wurtzite Al0.75Sc0.25N with Mg on 18.8% of the cation sites and compensating vacancies on 6.25% of the N sites, stress-free, one quasi-random Al27Sc12Mg9N45 cell, single domain by DFT-r2SCAN (remark: the same calculation in r2SCAN+rVV10 missed its lab check) => piezoelectric strain coefficient d33,f of a laterally clamped film, along c 32.69 pm/V
SiO2/Si0.25Ge0.75(001) stack (unstrained substrate), Si atom (bonded to 4 O at 1.61 to 1.64 Å; 1.4 Å into the amorphous SiO2 from the interface) in a stack by r2SCAN ΔSCF on HSE06 geometries (remark: atoms' shifts narrowly missed their lab check; one small model of the interface; the alloy is an ordered stand-in; the frozen core made Si's shifts 12% too large in test molecules; includes this model's interface dipole) => silicon 2p binding energy minus its average over the interior of the Si0.25Ge0.75 3.52 eV
a-InGaZnO4 (cooling rate 3 K/ps), O atom (neighbours Ga at 1.83 Å (which has 4 O), In at 2.20 Å (5 O), In at 2.26 Å (6 O), In at 2.42 Å (6 O); 3.34 Å from the defect) at an O vacancy (charge +1; the missing O was bonded to 2 In and 1 Ga; nearest metals In at 2.0 Å, Ga at 2.0 Å, In at 2.1 Å, Ga at 3.3 Å and Zn at 3.5 Å) by LAK on r2SCAN geometries (remark: a learned potential made the glass; it may ionize in a larger cell; this form is never the stable one in HSE06) => s-orbital spin population in the atom's PAW sphere 0.005 electrons, p contribution to the atom's net spin in its projector augmented-wave (PAW) sphere 0.047 electrons
thermal ALD of RhAl on Al/Rh-terminated RhAl(110) from Rh(acac)(CO)2, then AlH(CH3)2, doses: 10 Pa for 2 s then 100 Pa for 10 s, with 5 s purges, acac: acetylacetonate by a mean-field microkinetic model on rev-vdW-DF2 (worse than guessing on published processes) (remark: this model missed its lab check; the model has no sink for the precursor's carbon, so any that stays limits growth; saturation is unsure, as dense layers rebuild the surface; no growth of RhAl, with solid C favoured; that may be false, as this functional puts deposition too far uphill; not yet steady) => net Al atom uptake per ALD cycle at 200 °C 0.054 atoms/nm², net Rh atom uptake per ALD cycle at 200 °C 0.049 atoms/nm²